DFT results

compound  space group  case  method  result
ZnMg  P-6m2, hexagonal  +1.5% equibiaxial strain in (0001), other strain components zero  LDA  density of states within about 0.2 eV of the Fermi energy 0.305 states/eV per atom; average band velocity magnitude at E_F 11.18 10⁵ m/s; E_strain 2.831 meV atom⁻¹; half-trace of the in-plane stress tensor (compression negative) 1.720 GPa
delta′-NbN  P63/mmc  -1% biaxial strain in the (0001) plane  r²SCAN  density of states within about 0.2 eV of the Fermi energy 0.166 states/eV per atom; average band velocity magnitude at E_F 4.494 10⁵ m/s; E_strain 5.004 meV atom⁻¹; half-trace of the in-plane stress tensor (compression negative) -7.927 GPa
InTaO2  R-3m  at 15 GPa  PBE  density of states within about 0.2 eV of the Fermi energy 0.290 states/eV per atom
SiC  Pmma, orthorhombic  P = 2 GPa  r2SCAN+D4  density of states within about 0.2 eV of the Fermi energy 0.181 states/eV per atom; average band velocity magnitude at E_F 8.813 10⁵ m/s